Simulation summary

According to r2SCAN meta-GGA, the (212) surface of Nb<sub>3</sub>Mo in P4/mmm has a work function of 3.78 eV.
According to r2SCAN meta-GGA, Ca<sub>2</sub>Pd<sub>4</sub>As<sub>3</sub> in P-62m has a volume of 18.6 Å³/atom.
According to DD-RSH-CAM with spin-orbit coupling, Bi2Ge2O7 in C2/m has a computed E<sub>gap</sub> of 3.71 eV.
At the GGA-PBEsol level, NbW<sub>4</sub>Si<sub>10</sub> in I4/mmm shows a mass density of 9.06 g/cm³, an energy relative to the most stable decomposition products of 16 meV atom⁻¹ and a Fermi-level density of states of 0.16 per eV per atom.